HgNa2Se2 (space group Ibam, orthorhombic)
functional: r2SCAN+rVV10
energy of formation: -0.84 eV per atom